Compound	Space group	System	Theory	Remark	Result	measured
Nb3VC2N2	Cm	-	PBEsol	-	DOS near E_F (about ±0.2 eV) 0.570 states/eV per atom	-
Zr2SiGeO8	Imm2	-	r2SCAN	-	V/N 10.7 A^3/atom	-
Hf1 S6 Ti1 Zr1	P3m1	-	PBE+D3(BJ)	-	calculated E_g 0.23 eV	-
Ga1 In1 S1 Se1	-	2D sheet	BLYP	doubtful	CBM depth below vacuum 4.76 eV	-
Pd1 S1 Se1	Pca2_1	+1.6% biaxial strain in the (001) plane, other dimensions held	PBE	-	calculated E_g 0.00 eV	unstrained Pd1 S1 Se1 (PdS2 type): band gap = 0.65 eV
Al2 N6 Sc3 Y1	Cm	-	PBEsol	-	directionally averaged hole effective mass (harmonic mean) 0.646 m0	-
ordered In0.5Ga0.5N	P3m1	-1.5% biaxial strain in the (11-20) plane	PBE	-	ΔE vs. the undeformed cell 5.465 meV/atom; average in-plane stress (tensile positive) -4.094 GPa	-
Hf2 N7 Ti5	Immm	-3.6% biaxial strain in the (001) plane	PBE	-	DOS near E_F (about ±0.4 eV) 0.362 states/eV per atom	-
Ag1 Pt1 Ti2	P4/mmm	-	RPBE	-	V/N 16.8 A^3/atom	-
InAlAsSb	P3m1	-	PBEsol	-	single-crystal elastic constant C44 21.08 GPa; Poisson's ratio from the Hill-averaged bulk and shear moduli 0.290; empirically predicted hardness H_V 4.002 GPa; speed of sound (longitudinal, polycrystalline) 4.278 km s⁻¹; transverse wave speed c_T in a polycrystalline solid 2.326 km s⁻¹; θ_D from elastic constants 252.4 K	-
Co1 Cr1 Sb4	P2/m	-	PET-OMat-S (machine-learned potential)	-	V/N 21.4 A^3/atom	-
Ga8P3As2Sb3	Pm	+1.2% biaxial strain in the (100) plane	SevenNet-0 (machine-learned potential)	-	ΔE vs. the undeformed cell 1.979 meV/atom; average in-plane stress (tensile positive) 1.067 GPa	-
SnZnSSe	-	sheet, +2% uniaxial strain in its plane, at right angles to a shortest lattice vector	PBEsol	-	in-plane strain perpendicular to the loading direction -0.538 %	-
Ag1 Li1 Te1	F-43m	-	GW (G0W0@PBE)	-	calculated lowest direct band-gap energy E_dir 1.437 eV	-
Pt1 S4 Se2 Sn2	P3m1	at 3 GPa	LDA	-	calculated E_g 0.00 eV	-
ordered Ga0.8Al0.2P	R3m	on the lattice of In4AlP5	PBE	-	average nearest-neighbor distance 2.537 angstrom; mean bond length between the Ga site and its 4 nearest neighbours 2.543 angstrom	-
Bi1 I1 O2 Sr1	Cmcm	-1.5% uniaxial strain along [100]	PBEsol+D3	-	calculated lowest direct band-gap energy E_dir 3.191 eV	-
Ag1 Cs2 I6 In1	P4/mmm	-	PBEsol	-	DOS near E_F (about ±0.2 eV) 0.143 states/eV per atom	-
TiTaO4	I41md	-	r2SCAN	doubtful: it includes the strain energy of another functional's geometry	total energy with respect to the Cmc21 structure -174.0 meV/atom	-
Cu3 Pt1	C2/m	+6.75% shear strain between [100] and [010]	PBE	-	DOS near E_F (about ±0.2 eV) 0.360 states/eV per atom; mean carrier speed at the Fermi energy 6.699 10⁵ m/s	-
ordered Cd0.5Hg0.5S	P3m1	-	PBEsol	-	volumetric mass density 6.215 g/cc; average nearest-neighbor distance 2.535 angstrom; cell length a 4.151 angstrom; cell length c 6.752 angstrom; mean bond length between the Hg site and its 4 nearest neighbours 2.547 angstrom	-
MgZnO2	Pmn21	-1% uniaxial strain along [010]	rigid-ion Morse (force field)	without LO-TO splitting	highest optical phonon frequency at Γ 650 1/cm	-
hexagonal WSi2	-	-2% biaxial strain in the (11-20) plane	PBEsol	-	ΔE vs. the undeformed cell 18.94 meV/atom; average in-plane stress (tensile positive) -11.78 GPa	-
Br2 Sn1	-	2D sheet	HSE06	-	calculated E_g 2.97 eV	-